Formula & Case & Method & Remark & Harmonic vibrational frequency (intensity-weighted average) [cm^-1] \\
\hline
SiO$_2$(101) (α-cristobalite, 4.9 single silanols/nm²) & band of the rock of CH3 bonded to Si (mixed with the antisymmetric Si-C stretch of CH3 bonded to Si; the 2nd highest in wavenumber of 3 such; 2 modes per cell) at the reacting site before the step O-SiMe3* + MgCp2 → O-Mg(C5H5)* + Si(C5H5)Me3 (earlier: SiMe3(NMe2) binds at O-H and loses NMe2 as HNMe2), computational cell 1.6 nm² in area & PBEsol & such values missed their lab check in r2SCAN+rVV10 & 740 \\